Cu2ZnSnO4 in P-3m1, No. 164 / rigid-ion Morse (force field) / average volume per atom 13.2 Å³/atom
WMo in Ama2 / GGA-PBE / average volume per atom 16.2 Å³/atom